Simulation summary

[rev-vdW-DF2] the reaction CCHCHO* + O* → CCHCO* + OH* on Pt(111) (remark: not checked against measurements): reaction energy with each species adsorbed separately = -0.32 eV
[r²SCAN molecular dynamics] clean TiN(100) surface, one impact of a neutral 15 eV Ar atom, normal incidence, aimed 0.1 Å from the highest atom (N), path passing 0.10 Å from N at the top and 0.10 Å from Ti 2.2 Å below the top, slab at 0 K, depth below the host's highest atom (negative above) (remark: one trajectory, not a mean): potential energy change at 67.3 fs = 8.76 eV, potential energy change at 81.2 fs = 6.08 eV, potential energy change at 93.8 fs = 4.11 eV, potential energy change at 107.2 fs = 4.76 eV, potential energy change at 120.3 fs = 4.83 eV, potential energy change at 161.9 fs = 4.53 eV
[r²SCAN] nickel silicide NiSi2 [Fm-3m], bound O–vacancy pair, with the vacancy on the Si site,, O coordinated by 1 Si and 2 Ni, vacancy formation energy included, O from H2O releasing H2, removed Si referenced to elemental Si (remark: not checked against measurements): heat of solution without zero-point correction = 1.49 eV, zero-point-corrected energy of solution ΔE_sol = 1.26 eV
[harmonic transition-state theory on r²SCAN+rVV10//rev-vdW-DF2] reaction Co(tmeda)Cl2* → Co(tmeda)Cl* + Cl* on Co/Si-terminated CoSi(100) precovered with 10.2 H per nm², 1.56 nm² cell, tmeda: tetramethylethylenediamine (remark: the same calculation in rev-vdW-DF2 missed its lab check on clean surfaces' barriers; the energy of spin polarization is rev-vdW-DF2's; the slab's lower magnetic state isn't used; may be too fast, as any rise to the separated fragments isn't counted; may be off by tenths of an eV, from the treatment of spin): log10 of the forward rate coefficient in s⁻¹ at 200 °C = 12.0, log10 of the forward rate coefficient in s⁻¹ at 300 °C = 12.4, log10 of the forward rate coefficient in s⁻¹ at 400 °C = 12.7
[ωB97M-V/SMD//B3LYP-D4] the aqueous cleavage of the Hf-O bond of Hf(OH)3-OHf(OH)3 (a cluster model of HfO2) by F⁻, 6 further explicit waters, etchant at 1 mol/L, a path on which the metal first binds the new group (remark: this method missed its lab check; the metal has fewer neighbors than in many solids, so may react far more easily than its film; the metal may hold too few waters; ωB97M-V's barriers on metals are below measured ones; forms with a further bridge, which can be much lower, were left out): overall free-energy barrier ΔG‡ (25 °C, largest climb from the reactants or any earlier minimum) = 47.5 kJ/mol, log₁₀(k_TST/s⁻¹) per bond (25 °C, [etchant] = 1 M) = 4.5
[HSE06 ΔSCF on r²SCAN+rVV10 geometries] β-Si3N4 (0001) facet functionalized with NH2 at 6.0/nm² and NH at 6.0/nm², surface N atom (bonded to H and Si, and to V of the adsorbate; donating an H bond to N; level with the adsorbate-free surface's top heavy atom) beside the adsorbed product of the step N-H* + VO(OiPr)3 → N-VO(OiPr)2* + iPrOH, at a coverage of 0.67/nm² (remark: its lab check passed, but had no case like this; the product may have lower forms): BE(N 1s) relative to E_vac of the surface prior to adsorption (single-line experimental calibration) = 401.11 eV, N 1s binding energy shift relative to the substrate peak = 0.67 eV
[r²SCAN] scandium nitride ScN [Fm-3m], under (111)[11-2] shear, all other stress components relaxed: τ_true at shear strain γ = 1.4% = 2.27 GPa, τ_true at shear strain γ = 3.5% = 5.73 GPa, τ_true at shear strain γ = 7% = 11.5 GPa
[HSE] sapphire (Al2O3), hafnium-vacancy pair (HfAl–VAl), charge +1, spin 3/2, about C1 symmetry, nucleus: Hf with 6 O at 1.92 to 2.25 Å, part of the defect, 4.34 Å from the atom with the most spin (remark: the ground state is unsure): Voronoi atomic spin population ρ = -0.001 electrons
[LAK on r²SCAN geometries] a-In–Ga–Zn–O with cation ratio In:Ga:Zn = 2:1:3, Ga atom (bonded to 4 O; 3.91 Å from the defect) at interstitial H (charge -1; as H on metal; nearest metals Ga at 1.6 Å, In at 2.1 Å, In at 2.9 Å, Zn at 3.4 Å and Ga at 3.7 Å) (remark: such values missed their lab check; a learned potential made the glass; usually not the lowest form at this charge; includes a lasting rearrangement of the glass; the sign means little, as η is near 1): quadrupole interaction constant C_Q of the ⁷¹Ga nucleus = 19.5 MHz
[one-shot HSE06 on r²SCAN+rVV10 orbitals and geometries] freestanding (100)-oriented HfO2 thin film 6 cation layers thick, cut from the ferroelectric orthorhombic Pca2_1 phase, clean 1×2 slab, polar direction c, 1 V_O and 1 substitutional Ca on Hf sites per 51 Å² cell, dopants in cation layer 1 (surface) (remark: not checked against measurements; the doped film is only metastable; the k-mesh can miss a band edge): ionization energy of the surface near the dopants = 7.55 eV, ionization energy at the surface far from the dopants = 8.45 eV, surface electron affinity on the side of the slab closer to the dopants = 2.29 eV, depth of the conduction band minimum below the vacuum level of the far face = 3.19 eV, calculated energy band gap (counting any surface states) = 5.26 eV
[r²SCAN+rVV10] AlN in the NaCl (B1) structure containing 4.17% boron and 4.17% lutetium on the metal sites, relaxed lattice parameters and positions (zero stress), one Al44B2Lu2N48 SQS, no configurational averaging: Bader charge of Al (average) = 2.54 e, Bader charge of Lu (average) = 1.95 e, Bader charge of B (average) = 2.26 e, Bader charge of N (average) = -2.50 e
[r²SCAN] niobium nitride NbN [P-6m2], vacancy-assisted yttrium migration, substitutional on the Nb site, paired with V_Nb: Bader charge of Y in the lowest-energy configuration = 1.74 e, magnetic moment of the yttrium atom in the minimum-energy configuration = 0 μ_B, ground-state relaxation volume = 0.9 Å3, d_min(Y-N) in the lowest-energy configuration = 2.27 Å, d_min(Y-Nb) in the lowest-energy configuration = 2.89 Å
[PBEsol on r²SCAN+rVV10 geometries] Pca2_1 Hf0.5Zr0.5O2(111) ferroelectric capacitor with Rh(111) electrodes under short-circuit boundary conditions, 6 cation planes thick, ordered alloy, fcc Rh strained to fit the film, abrupt single-domain model, polarization counted from cubic fluorite, with 1 O removed for each outermost cation at its top interface, polarized away from the top interface (remark: not checked against measurements): change in electron barrier height at the top interface relative to the stoichiometric interface = -0.37 eV
[HSE06 on r²SCAN+rVV10 geometries] zinc blende GaN with Ca on 25% of the cation sites and Nb on 12.5% of the cation sites, stress-free, one quasi-random Ga30Ca12Nb6N48 cell (remark: not checked against measurements): E − E_wz = 44.3 meV per formula unit
[rev-vdW-DF2] an adatom of Sn on free-standing monolayer phosphorene (remark: not checked against measurements): ΔH_f for q = 0 with α-Sn as the reservoir = 1.26 eV
[harmonic transition-state theory on RPBE//rev-vdW-DF2] CH3CH2I* → CH2CH2I* + H* on Ru(0001) at a MeCp precoverage of 1.9 nm⁻², A = 1.59 nm² (remark: the saddle is mainly another motion than the bond's breaking; further bonds break past the saddle): log10 of the forward rate coefficient in s⁻¹ at 200 °C = 8.8, log10 of the forward rate coefficient in s⁻¹ at 300 °C = 9.4, log10 of the forward rate coefficient in s⁻¹ at 400 °C = 9.8